Computed values

DFT (r2SCAN) gives Fe$_{8}$C [I4/mmm] a maximum on-site magnetic moment of 3.02 μB, a magnetic polarization J of 2.34 T, a Fermi-level spin polarization magnitude of 17 % and a lowest energy among non-FM spin configurations, referenced to FM of 238.9 meV per magnetic atom.
DFT (r2SCAN) predicts that Mn3Ni8BeAl4 [P4/mmm] has an E$_{f}$ of -0.48 eV atom⁻¹.
HSE06+D3 gives arsenic trioxide [I$\bar{4}$3m] a magnetic moment per atom of 0.00 μB/atom.
DFT (r2SCAN) predicts that EuRe$_{4}$B$_{4}$ [P4$_{2}$/n] has a magnetic moment per atom of 0.75 μB/atom.
DFT (PBE) gives ordered Ba$_{0.5}$Ca$_{0.5}$Ga$_{2}$O$_{4}$ [Imm2] a density of 4.80 g cm⁻³, an E$_{hull}$ (compound itself excluded from the hull) of -6 meV per atom and a cohesive energy per atom of 5.02 eV atom⁻¹.
r2SCAN+U predicts that CdNi$_{2}$F$_{9}$ [P1] has a maximum on-site magnetic moment of 0.92 μB, a magnetic polarization J of 0.08 T and a lowest energy among non-FM spin configurations, referenced to FM of 1 meV per magnetic atom.
r2SCAN+U gives manganese pyroarsenate [P$\bar{3}$1m] a density of 3.84 g cm⁻³.
DFT (r2SCAN) gives rock-salt strontium mononitride a maximum on-site magnetic moment of 0.94 μB, a magnetic polarization J of 0.30 T, a Fermi-level spin polarization magnitude of 100 % and a lowest energy among non-FM spin configurations, referenced to FM of 12 meV per magnetic atom.